First-principles data

Task: estimate the PBEsol result for ScIn2N3 (P3m1).
Answer: lowest optical phonon at the zone centre (negative if imaginary) 71.26 cm⁻¹

Task: estimate the r2SCAN result for tetragonal MgSeO4 (I-4, tetragonal).
Answer: lowest optical phonon at the zone centre (negative if imaginary) 99.86 cm⁻¹

Task: estimate the PBEsol result for orthorhombic MgBaS2 (Pmmn, orthorhombic).
Answer: lowest optical phonon at the zone centre (negative if imaginary) 56.56 cm⁻¹

Task: estimate the PBEsol result for Nb8In (I4/mmm).
Answer: lowest optical phonon at the zone centre (negative if imaginary) 87.05 cm⁻¹

Q: What does PBEsol give for trigonal Zn2HgS2Se (P3m1, trigonal)?
A: The lowest optical phonon at the zone centre (negative if imaginary) is 31.69 cm⁻¹.

Q: What does PET-MAD-S 1.6 (machine-learned potential) give for tetragonal NbTiSb (I4mm, tetragonal)?
A: The lowest optical phonon at the zone centre (negative if imaginary) is 171.8 cm⁻¹.

Q: What does PBEsol give for rhombohedral W6Ta (R-3, rhombohedral)?
A: The lowest optical phonon at the zone centre (negative if imaginary) is 139.2 cm⁻¹.

Task: estimate the PBEsol result for Mn4AuC2As (P-6m2).
Answer: lowest optical phonon at the zone centre (negative if imaginary) 73.63 cm⁻¹

Q: What does rVV10 give for rhombohedral PdMnTe2 (R3m, rhombohedral)?
A: The lowest optical phonon at the zone centre (negative if imaginary) is 63.04 cm⁻¹.

Q: What does SevenNet-l3i5 (machine-learned potential) give for tetragonal Ni4CaSb2 (I4/mcm, tetragonal)?
A: The lowest optical phonon at the zone centre (negative if imaginary) is 77.08 cm⁻¹.

Task: estimate the PBEsol result for Pd8AgGa2 (C2/m).
Answer: lowest optical phonon at the zone centre (negative if imaginary) 80.89 cm⁻¹

Q: What does PBEsol give for monoclinic WHfS4 (P2_1, monoclinic)?
A: The lowest optical phonon at the zone centre (negative if imaginary) is 71.54 cm⁻¹.

Task: estimate the PBEsol result for Nb4Mo3Cr (P4/mmm).
Answer: lowest optical phonon at the zone centre (negative if imaginary) 59.79 cm⁻¹

Task: estimate the PBEsol result for tetragonal TaZrAlO6 (P4_2nm, tetragonal).
Answer: lowest optical phonon at the zone centre (negative if imaginary) 45.16 cm⁻¹

Q: What does r2SCAN give for monoclinic Ba4TeI4 (C2/m, monoclinic)?
A: The lowest optical phonon at the zone centre (negative if imaginary) is 32.53 cm⁻¹.

Task: estimate the MACE-MPA-0 (machine-learned potential) result for tetragonal AgCaAsO4 (I-4, tetragonal).
Answer: lowest optical phonon at the zone centre (negative if imaginary) 57.88 cm⁻¹

Task: estimate the PBEsol result for rhombohedral Hg2CdMgTe4 (R3m, rhombohedral).
Answer: lowest optical phonon at the zone centre (negative if imaginary) 19.06 cm⁻¹

Q: What does PET-OMat-S (machine-learned potential) give for hexagonal AlCoTi (P-62m, hexagonal)?
A: The lowest optical phonon at the zone centre (negative if imaginary) is 133.9 cm⁻¹.

Q: What does MACE-MPA-0 (machine-learned potential) give for monoclinic CoRh2Ir8 (C2/m, monoclinic)?
A: The lowest optical phonon at the zone centre (negative if imaginary) is 108.0 cm⁻¹.

Q: What does PBEsol give for monoclinic Ni5Pd2Pt2 (C2/m, monoclinic)?
A: The lowest optical phonon at the zone centre (negative if imaginary) is 104.5 cm⁻¹.

Q: What does PBEsol give for K2NaBi (P63/mmc)?
A: The lowest optical phonon at the zone centre (negative if imaginary) is 31.78 cm⁻¹.

Task: estimate the MACE-MPA-0 (machine-learned potential) result for monoclinic Al2Fe2La2C (C2/m, monoclinic) (remark: doubtful: it relaxed to a cell whose proportions differ from the given one's by over 8%).
Answer: lowest optical phonon at the zone centre (negative if imaginary) 92.74 cm⁻¹

Q: What does PET-OMat-S (machine-learned potential) give for hexagonal In3PtIr2Mg3 (P-62m, hexagonal)?
A: The lowest optical phonon at the zone centre (negative if imaginary) is 56.78 cm⁻¹.

Q: What does SevenNet-0 (machine-learned potential) give for monoclinic Tl2CaBr4 (C2/m, monoclinic)?
A: The lowest optical phonon at the zone centre (negative if imaginary) is 18.86 cm⁻¹.